DFT results

When C₅H₉NO₆S (P1̄) (+3% uniaxial strain along [001]) is calculated with r²SCAN+D3(BJ) (remark: doubtful), the effective mass of electrons is 4.67 m_e.
We ran hybrid DFT (HSE06) on Mo1 O8 Pb2 W1 (I4̄) and found that its effective mass of electrons is 1.04 m_e.